IrCo₂NiAl₄ in P4/mmm was studied in GGA-PBEsol, where its density of states within about 0.4 eV of the Fermi energy equals 0.400 states/eV per atom, its electron spin polarization in an energy window around E_F equals 14.50 % and its largest atomic spin magnetic moment equals 0.402 μ_B. NaAgSc₂TeSe₃ in Pmmm was studied in GGA-PBEsol, where its density of states within about 0.4 eV of the Fermi energy equals 0.259 states/eV per atom. An iron atom occupying a cobalt lattice site (Fe_Co) in CoPtAl₂ in P4/mmm (1 in every 8 substituted) was studied in GGA-PBEsol, where its density of states within about 0.4 eV of the Fermi energy equals 0.424 states/eV per atom, its electron spin polarization in an energy window around E_F equals 9.89 %, its total magnetic moment per cell equals 5.38 μ_B and its largest atomic spin magnetic moment equals 0.800 μ_B. Within GGA-PBEsol, a neutral Si vacancy (next to 5 Ge, 4 Mo and 1 W) in WMoGe2Si2 in P4mm (24-atom cell) is found to have a density of states within about 0.4 eV of the Fermi energy of 0.371 states/eV per atom.